amorphous ternary oxide containing indium and zinc in a mole ratio of 1 to 2, H atom (neighbours Zn at 1.78 Å (which has 3 O), In at 1.86 Å (3 O); nearest O at 2.53 and 2.60 Å) at an O vacancy with two H 4.1 and 4.2 Å away (charge 0; as two H on metals; the missing O was bonded to 4 In; the metals nearest to the vacant site are In at 2.3 Å, In at 2.6 Å, In at 2.6 Å, In at 2.8 Å and Zn at 3.0 Å) | HSE06 on r²SCAN geometries (remark: such values missed their lab check, which had only other elements; a learned potential made the glass) | ²H NMR quadrupolar coupling parameter C_Q 0.045 MHz | η (EFG) 0.79
zinc-blende GaP in No. 216, Zr_Ga center, charge -1, spin 1, about Td symmetry, nucleus: P with 4 Ga at 2.35 to 2.36 Å, 5.98 Å from the atom with the most spin, mean of 12 alike | DFT-HSE06 (remark: the isotropic part lacks core polarization) | weakest principal phosphorus-31 hyperfine coupling 6.85 MHz | median-magnitude eigenvalue of A(³¹P) 7.06 MHz | strongest principal phosphorus-31 hyperfine coupling 9.07 MHz